formula, space group, system, method, computed bandgap [eV]
ScBiO4, "Cmmm, No. 65", external pressure of 4 GPa, DSH, 3.00